Within r²SCAN, Ag1 Al3 Ca3 [C2/m, No. 12] is found to have an average partial charge on calcium by Bader partitioning of 1.34 e, an average partial charge on silver by Bader partitioning of -1.68 e and an average partial charge on aluminum by Bader partitioning of -0.78 e.
F9 In3 V2 [R-3c, No. 167] was studied in r²SCAN+U, where its average partial charge on indium by Bader partitioning equals 0.95 e, its average partial charge on vanadium by Bader partitioning equals 2.08 e and its average partial charge on fluorine by Bader partitioning equals -0.78 e.
BaMg30NiO32 [P4/mmm] was studied in r²SCAN+U, where its average partial charge on barium by Bader partitioning equals 1.35 e, its average partial charge on magnesium by Bader partitioning equals 1.74 e, its average partial charge on nickel by Bader partitioning equals 1.25 e and its average partial charge on oxygen by Bader partitioning equals -1.72 e.
As1 Ho1 Pt1 [P63/mmc, No. 194] was studied in r²SCAN, where its average partial charge on holmium by Bader partitioning equals 1.78 e, its average partial charge on platinum by Bader partitioning equals -1.15 e and its average partial charge on arsenic by Bader partitioning equals -0.63 e.